Simulation summary

Crystal & Functional & Remark & Upper-bound log10 k(p→∞) at 200 °C, with k in s⁻¹ & Upper-bound log10 k(p→∞) at 300 °C, with k in s⁻¹ & Upper-bound log10 k(p→∞) at 400 °C, with k in s⁻¹ \\
\hline
gas-phase reaction Zr(OMe)4(NHMe2) → Zr(OMe)4 + HNMe2 & a collision-limit estimate on ωB97M(2)//PBE0-D3(BJ) & not checked against measurements & 9.7 & 11.1 & 12.0 \\
gas-phase reaction NbCl3 → NbCl2 + Cl & a collision-limit estimate on CCSD(T)//PBE0-D3(BJ) & not checked against measurements & -29.0 & -21.2 & -15.6 \\
gas-phase reaction BMe2Cl → BMe2 + Cl & a collision-limit estimate on r2SCAN-D4//PBE0-D3(BJ) & not checked against measurements & -38.7 & -28.9 & -22.0 \\
the gas-phase reaction [Al(NH2)3]2 → 2 Al(NH2)3 & a collision-limit estimate on ωB97M-V//PBE0-D3(BJ) & not checked against measurements; a structure keeps a stray imaginary mode & -4.4 & -0.4 & 2.5 \\